Simulation summary

the surface reaction CHCCHCHCCH_ads → CHCCHCHCC_ads + H_ads on single-crystal Rh(100) was studied in RPBE//rev-vdW-DF2 (remark: not checked against measurements), where its reaction energy for separately adsorbed reactants and products equals 0.12 eV.

Within rev-vdW-DF2, the reaction N2O* → NO* + N* on Mo(110) precovered with 10.7 CO per nm² (1.12 nm² cell) (remark: not checked against measurements; an adsorbed state may be short-lived) is found to have a reaction energy for separately adsorbed reactants and products of -1.42 eV.

Within r2SCAN+rVV10//rev-vdW-DF2, the Ir(100) surface reaction Ir(cod)* + O* → Ir(cyclo[CH₂CH₂CHCHCH₂CHCHCH])* + OH* (cod: 1,5-cyclooctadiene) (remark: this method puts whole depositions too far uphill) is found to have a reaction energy for separately adsorbed reactants and products of -0.21 eV.

Within r2SCAN+rVV10, the reaction Si-Si + HBr → Si-Br + H-Si of one molecule with one Si-Si bond in amorphous Si₄₀O₇₀ (SiOₓ, x = 1.75) (at one 2.37 Å bond selected for low transition-state energy, attacked Si coordinated by 3 O and 1 Si, leaving Si by 3 O and 1 Si, its other bonds at 107°, 110° and 112° to the breaking bond) (remark: this method missed its lab check on reaction energies; the glass is a bond-switching model) is found to have a product-state energy with the free molecule plus empty glass as the zero of energy (negative = more stable) of -0.91 eV.

Within r2SCAN+rVV10, the reaction O-H* + O-Al(acac)2* → (O)2Al(acac)* + Hacac (later ligand exchange; following O-H* + Al(acac)3 → O-Al(acac)2* + Hacac; the grafted Al is bonded to one O of the surface) on amorphous SiO₂ with 4.1 × 10¹⁴ OH groups/cm² (slab area 1.45 nm² per cell) (remark: not checked against measurements; may be largely strain; one patch of a glass that a learned potential made) is found to have an E(separated products) − E(initial state) of 1.91 eV, a ΔE to the adsorbed products (before desorption) of 1.08 eV and a volatile by-product desorption energy of 0.83 eV.

Within PBE0-D3(BJ) on r2SCAN+rVV10 geometries, the reaction Hf-O + HBr → Hf-Br + H-O of one molecule with one Hf-O bond in a-HfSiO₄ (minimum from a search over such bonds) (remark: the same calculation in r2SCAN+rVV10 missed its lab check on reaction energies; a learned potential made the glass; the search is unsure in glasses with a metal; the attacked bond doesn't fully break) is found to have a product-state energy with the free molecule plus empty glass as the zero of energy (negative = more stable) of -1.45 eV.

Within rev-vdW-DF2, the bond-breaking step CH₃CH₂OH* → CH₂CH₂OH* + hydrogen adatom on ruthenium (0001) with a preadsorbed CH₃ density of 5.9 nm⁻² (cell cross-section 1.02 nm^2) (remark: not checked against measurements) is found to have a reaction energy for separately adsorbed reactants and products of -0.20 eV.

the reaction cyclo[CH2CH2CHCHCH]* → CpH* + H* on Si/Ti-terminated Ti5Si3(0001) was studied in RPBE//rev-vdW-DF2 (remark: not checked against measurements; the program warned about an electronic state), where its reaction energy for separately adsorbed reactants and products equals -0.74 eV.

The reaction Al-N + H2S → Al-SH + H-N of one molecule with one Al-N bond in amorphous AlN (at one 1.81 Å bond picked for a low transition state and for a low product, with the attacked Al bonded to 4 N, and the leaving N to 4 Al at angles of 86°, 109° and 126° to the bond) was studied in PBE0-D3(BJ) on r2SCAN+rVV10 geometries (remark: the same calculation in r2SCAN+rVV10 missed its lab check on reaction energies; a learned potential made the glass; other bonds change too; the search is unsure in glasses with a metal; the attacked bond doesn't fully break), where its product-state energy with the free molecule plus empty glass as the zero of energy (negative = more stable) equals -0.32 eV.

Within RPBE//rev-vdW-DF2, *CH₂C(CH)N → *CHC(CH)N + *H on the Co/Si-terminated CoSi₂(110) facet (remark: not checked against measurements) is found to have a reaction energy for separately adsorbed reactants and products of 0.36 eV.

The reaction Hf-O + NH3 → Hf-NH2 + H-O of one molecule with one Hf-O bond in amorphous La2Hf2O7 (at one typical bond) was studied in rev-vdW-DF2 on r2SCAN+rVV10 geometries (remark: the same calculation in r2SCAN+rVV10 missed its lab check on reaction energies; a learned potential made the glass; the search is unsure in glasses with a metal; the attacked bond doesn't fully break), where its product-state energy with the free molecule plus empty glass as the zero of energy (negative = more stable) equals 1.91 eV.

The etch step *TiF + *F → TiF2(g) (the Ti is an adatom, and takes F from the terrace) on Ti(0001) with 3.4×10¹⁴ F/cm² on its terrace (1.19 nm^2 surface supercell) was studied in RPBE//r2SCAN+rVV10 (remark: not checked against measurements; its electronic state is in doubt; r2SCAN+rVV10's magnetism here may be an artefact; the open-shell product is less sure), where its energy change of reaction through to fully separated products equals 3.21 eV, its ΔE_des of the gaseous product equals 3.02 eV and its product desorption energy from the most stable adsorption geometry found equals 3.26 eV.